We ran r²SCAN on Ta migration by the vacancy mechanism in α-Ti (P63/mmc) (path: the lowest for long-range travel, on Ti's site, paired with a vacancy of Ti) (remark: a rival form or path lies close; the same calculation in PBEsol missed its lab check) and found that its lowest principal value of the elastic dipole difference, saddle point minus orientation-averaged ground state (positive = expansive) is -6.1 eV, its middle principal value of the elastic dipole difference between the transition state and the orientational average of the ground state, positive for expansion is -4.8 eV and its max. principal value of the migration dipole tensor, transition state minus orientational average of the ground state (> 0 for expansion) is 4.5 eV.

We ran GGA-PBEsol on migration of the Mn interstitial in MgO (path: the lowest for long-range travel, charge +2) (remark: a rival form or path lies close; the supercell may bias an open shell's anisotropy; not checked against measurements) and found that its lowest principal value of the elastic dipole difference, saddle point minus orientation-averaged ground state (positive = expansive) is -16.6 eV, its middle principal value of the elastic dipole difference between the transition state and the orientational average of the ground state, positive for expansion is 6.9 eV and its max. principal value of the migration dipole tensor, transition state minus orientational average of the ground state (> 0 for expansion) is 10.7 eV.

We ran HSE on Ag migration by the interstitial mechanism in BN (F-43m) (path: the lowest for long-range travel, charge +1) (remark: not checked against measurements) and found that its lowest principal value of the elastic dipole difference, saddle point minus orientation-averaged ground state (positive = expansive) is -25.8 eV, its middle principal value of the elastic dipole difference between the transition state and the orientational average of the ground state, positive for expansion is 5.8 eV and its max. principal value of the migration dipole tensor, transition state minus orientational average of the ground state (> 0 for expansion) is 37.1 eV.

When As migration by the interstitial mechanism in rhombohedral LaAlO3 (R-3c) (path: the lowest for long-range travel, charge -1) is calculated with HSE (remark: rough, as the host's stress is far from linear; depends on the cell's size; a rival form or path lies close; not checked against measurements), the lowest principal value of the elastic dipole difference, saddle point minus orientation-averaged ground state (positive = expansive) is 0.5 eV, the middle principal value of the elastic dipole difference between the transition state and the orientational average of the ground state, positive for expansion is 14.3 eV and the max. principal value of the migration dipole tensor, transition state minus orientational average of the ground state (> 0 for expansion) is 15.1 eV.

We ran GGA-PBEsol on La migration by the interstitial mechanism in anatase TiO2 (I41/amd) (path: the lowest for long-range travel within one plane, charge +3) (remark: a rival form or path lies close; not checked against measurements) and found that its lowest principal value of the elastic dipole difference, saddle point minus orientation-averaged ground state (positive = expansive) is -15.1 eV, its middle principal value of the elastic dipole difference between the transition state and the orientational average of the ground state, positive for expansion is -10.6 eV and its max. principal value of the migration dipole tensor, transition state minus orientational average of the ground state (> 0 for expansion) is -0.8 eV.

We ran r²SCAN on migration of the Ge interstitial in zincblende BAs (path: the lowest for long-range travel, charge 0) (remark: not checked against measurements) and found that its lowest principal value of the elastic dipole difference, saddle point minus orientation-averaged ground state (positive = expansive) is -12.3 eV, its middle principal value of the elastic dipole difference between the transition state and the orientational average of the ground state, positive for expansion is -7.0 eV and its max. principal value of the migration dipole tensor, transition state minus orientational average of the ground state (> 0 for expansion) is 10.9 eV.

We ran HSE on Mo migration by the interstitial mechanism in wurtzite GaN (P63mc) (path: the lowest for long-range travel within one plane, charge +3) (remark: a change of spin could lower the barrier; the supercell may bias an open shell's anisotropy; a doubtful electronic state; not checked against measurements) and found that its lowest principal value of the elastic dipole difference, saddle point minus orientation-averaged ground state (positive = expansive) is 2.1 eV, its middle principal value of the elastic dipole difference between the transition state and the orientational average of the ground state, positive for expansion is 3.6 eV and its max. principal value of the migration dipole tensor, transition state minus orientational average of the ground state (> 0 for expansion) is 9.6 eV.

When Au migration by the interstitial mechanism in cubic Sc2O3 (Ia-3) (path: the lowest for long-range travel, charge +1) is calculated with HSE (remark: a rival form or path lies close; not checked against measurements), the lowest principal value of the elastic dipole difference, saddle point minus orientation-averaged ground state (positive = expansive) is -2.6 eV, the middle principal value of the elastic dipole difference between the transition state and the orientational average of the ground state, positive for expansion is 8.5 eV and the max. principal value of the migration dipole tensor, transition state minus orientational average of the ground state (> 0 for expansion) is 17.9 eV.